## Mg2ZnCd2O5 in Cm
r2SCAN+D4 results
remark: doubtful: it includes the strain energy of another functional's geometry
enthalpy of mixing ΔH_mix from the Imm2 end members Mg2Zn3O5 and Mg2Cd3O5: 3.827 meV/atom